DFT results

Calculations on the band of the symmetric C-H stretch of CH3 bonded to Si (2 modes per cell) at the reacting site after the step O-H* + SiMe3(OEt) → O-SiMe2(OEt)* + CH4 on amorphous SiO2 surface model (OH coverage = 4.1 nm⁻²) (1.5 nm² surface cell) with r2SCAN+rVV10 (remark: such values missed their lab check in r2SCAN+rVV10; one small patch, and a learned potential made the glass; the product may have lower forms) yield an intensity-weighted average harmonic wavenumber of 3029 cm^-1, a 0→1 transition wavenumber (Morse oscillator estimate) of 2904 cm^-1 and a harmonic vibrational frequency upon H-to-D isotopic substitution of 2177 cm^-1.